Simulation summary

Within PBEsol on HSE06 geometries, interstitial H (charge +1; 4.8 Å into the 4H-SiC from the interface; nearest its centre are H at 0.0 Å, C at 1.1 Å and Si at 1.8 Å) in a stack of (11-20) 4H-SiC with a nitrided SiO2 dielectric (remark: atoms' shifts narrowly missed their lab check; one small model of the interface) is found to have an average initial-state C 1s BE shift due to the defect for 2 atoms 3.1 Å from its center of 0.52 eV, an initial-state C 1s core-level shift (CLS) in binding energy due to the defect for a single atom at 3.3 Å from its centre (lower in value of 2 inequivalent sites there) of 0.37 eV and a defect-induced C 1s core-level binding energy shift (initial-state approximation, single atom at 3.3 Å from the defect centre, higher-valued of 2 groups there) of 0.50 eV.